Calculations on n-type conduction in orthorhombic Ca2BN2Cl in Pnma with HSE06 with spin–orbit coupling yield a maximum power factor per unit relaxation time (PF/τ) for Seebeck magnitudes ≥ 100 μV/K at 900 K of 15 ×10¹⁰ W/(m K² s). Calculations on n-type conduction in orthorhombic NaB3H8 in Pmn21 with HSE06 with spin–orbit coupling yield a max. power factor/τ (T = 300 K) of 10 ×10¹⁰ W/(m K² s), a max. power factor/τ (T = 600 K) of 23 ×10¹⁰ W/(m K² s) and a max. power factor/τ (T = 900 K) of 36 ×10¹⁰ W/(m K² s). With r2SCAN with spin–orbit coupling, we obtain for electrons in Bi3Te2S in P-3m1 (remark: The undoped crystal's own electrons and holes change the coefficient by 10 μV/K or more up to 10²⁰ per cm³ at 300 K, up to 10²⁰ at 600 K and up to 10²¹ at 900 K, and the second set's often at heavier doping and lower temperature too. Those values, of which some even have their sign reversed, hang on the gap, and on giving electrons and holes the same relaxation time. r2SCAN usually makes a gap too narrow. HSE06 gives these bands a gap of 0.04 eV) a max. power factor/τ (T = 300 K) of 8.5 ×10¹⁰ W/(m K² s), a max. power factor/τ (T = 600 K) of 11 ×10¹⁰ W/(m K² s) and a max. power factor/τ (T = 900 K) of 15 ×10¹⁰ W/(m K² s). With HSE06 with spin–orbit coupling, we obtain for p-type conduction in monoclinic RbPO3 in P21/c (remark: The holes are so heavy that they may hop rather than move in bands, which the calculation assumes) a max. power factor/τ (T = 300 K) of 5.7 ×10¹⁰ W/(m K² s). Calculations on n-type conduction in rhombohedral MgS in R3m with HSE06 with spin–orbit coupling yield a maximum power factor per unit relaxation time (PF/τ) for Seebeck magnitudes ≥ 100 μV/K at 600 K of 5.9 ×10¹⁰ W/(m K² s). With HSE06 with spin–orbit coupling, we obtain for holes in Ca6GeO8 in Fm-3m a max. power factor/τ (T = 300 K) of 41 ×10¹⁰ W/(m K² s), a max. power factor/τ (T = 600 K) of 57 ×10¹⁰ W/(m K² s) and a max. power factor/τ (T = 900 K) of 56 ×10¹⁰ W/(m K² s). Calculations on p-type conduction in monoclinic Ba2SiP2 in P21/c with HSE06 with spin–orbit coupling yield a max. power factor/τ (T = 300 K) of 4.0 ×10¹⁰ W/(m K² s). Calculations on p-type conduction in delafossite SmCuO2 with DFT-HSE06 yield a max. power factor/τ (T = 300 K) of 31 ×10¹⁰ W/(m K² s), a max. power factor/τ (T = 600 K) of 57 ×10¹⁰ W/(m K² s) and a max. power factor/τ (T = 900 K) of 70 ×10¹⁰ W/(m K² s). Calculations on electrons in PtSi3P2 in P1 with HSE06 with spin–orbit coupling yield a maximum power factor per unit relaxation time (PF/τ) for Seebeck magnitudes ≥ 100 μV/K at 600 K of 42 ×10¹⁰ W/(m K² s). With r2SCAN with spin–orbit coupling, we obtain for p-type conduction in trigonal WMo2S6 in P3m1 (remark: The undoped crystal's own electrons and holes change the coefficient by 10 μV/K or more up to 10¹⁸ per cm³ at 900 K, and the second set's often at heavier doping and lower temperature too. Those values hang on the gap, and on giving electrons and holes the same relaxation time. r2SCAN usually makes a gap too narrow. HSE06 gives these bands a gap of 1.45 eV) a max. power factor/τ (T = 300 K) of 3.8 ×10¹⁰ W/(m K² s), a max. power factor/τ (T = 600 K) of 11 ×10¹⁰ W/(m K² s) and a max. power factor/τ (T = 900 K) of 20 ×10¹⁰ W/(m K² s). Calculations on p-type conduction in rhombohedral KH3F4 in R-3c with HSE06 with spin–orbit coupling (remark: The holes are so heavy that they may hop rather than move in bands, which the calculation assumes) yield a max. power factor/τ (T = 300 K) of 7.9 ×10¹⁰ W/(m K² s), a max. power factor/τ (T = 600 K) of 7.5 ×10¹⁰ W/(m K² s) and a max. power factor/τ (T = 900 K) of 7.4 ×10¹⁰ W/(m K² s). Calculations on p-type conduction in alpha-BaZrF6 with HSE06 with spin–orbit coupling (remark: The holes are so heavy that they may hop rather than move in bands, which the calculation assumes) yield a max. power factor/τ (T = 300 K) of 6.7 ×10¹⁰ W/(m K² s), a max. power factor/τ (T = 600 K) of 7.1 ×10¹⁰ W/(m K² s) and a max. power factor/τ (T = 900 K) of 6.6 ×10¹⁰ W/(m K² s). With HSE06 with spin–orbit coupling, we obtain for p-type conduction in monoclinic SbAsTe3 in C2/m a maximum power factor per unit relaxation time (PF/τ) for Seebeck magnitudes ≥ 100 μV/K at 600 K of 37 ×10¹⁰ W/(m K² s). Calculations on n-type conduction in monoclinic Bi2ZnTiO6 in Cm with HSE06 with spin–orbit coupling yield a max. power factor/τ (T = 300 K) of 3.0 ×10¹⁰ W/(m K² s). Calculations on electrons in Sb2S3 in C2/m with r2SCAN with spin–orbit coupling yield a maximum power factor per unit relaxation time (PF/τ) for Seebeck magnitudes ≥ 100 μV/K at 300 K of 7.1 ×10¹⁰ W/(m K² s). With r2SCAN with spin–orbit coupling, we obtain for electrons in AgAlO2 in P63/mmc a max. power factor/τ (T = 900 K) of 22 ×10¹⁰ W/(m K² s).